## C15 Co2Nb (space group Fd-3m), niobium-site zirconium (Zr_Nb), 1 in every 8 substituted
optB86b-vdW results
near-Fermi-level density of states (DOS, window half-width ≈ 0.4 eV): 1.559 states/eV per atom
spin polarization ratio near the Fermi energy: -1.07 %
total spin magnetic moment of the cell: 0.706 μ_B
max. atomic spin moment ms: 0.049 μ_B

## VMoS4 (space group P-3m1), neutral vacancy on the sulfur sublattice (v_S) (site 4 of 4), periodic cell with 48 atoms
PBE+D3(BJ) results
near-Fermi-level density of states (DOS, window half-width ≈ 0.4 eV): 0.313 states/eV per atom
spin polarization ratio near the Fermi energy: -16.88 %
total spin magnetic moment of the cell: 6.165 μ_B
max. atomic spin moment ms: 0.640 μ_B

## HfSeTe (space group P-6m2), hafnium-site tantalum (Ta_Hf) (next to 6 Te), 12.5% Ta substitution
optB88-vdW results
near-Fermi-level density of states (DOS, window half-width ≈ 0.4 eV): 0.478 states/eV per atom

## Si4GeC3 (space group P-43m)
vdW-DF2 results
remark: doubtful
near-Fermi-level density of states (DOS, window half-width ≈ 0.4 eV): 0.078 states/eV per atom

## In2NAs (space group R3m), indium-site cadmium (Cd_In) (3-fold site), with 12.5% cadmium and -2% equibiaxial strain parallel to (0001) in the ordered crystal's frame
PW91 results
near-Fermi-level density of states (DOS, window half-width ≈ 0.4 eV): 0.175 states/eV per atom

## NiPdGe2 (space group Pmn2_1), (100) facet, 7.1 Å thick layer
PBEsol results
near-Fermi-level density of states (DOS, window half-width ≈ 0.4 eV): 0.487 states/eV per atom

## WTaS4 (space group Pmma)
PBE+rVV10L results
near-Fermi-level density of states (DOS, window half-width ≈ 0.4 eV): 0.405 states/eV per atom

## yuanjiangite (SnAu)
PBE results
near-Fermi-level density of states (DOS, window half-width ≈ 0.4 eV): 0.345 states/eV per atom